Simulation summary

Calculations on TaCl<sub>5</sub> adsorbed on bare wurtzite-phase ZnO(10-10) (coverage 0.75 per nm², intact) with r2SCAN+rVV10 (remark: at best metastable, as a reacted form is lower in r2SCAN+rVV10; a bond of the surface opens) yield a length of the shortest adsorbate-to-surface Cl-Zn bond of 2.23 Å, a length of the shortest adsorbate-to-surface Ta-O bond of 1.88 Å and a largest change in d(Ta–Cl) from the free to the adsorbed molecule of 0.380 Å.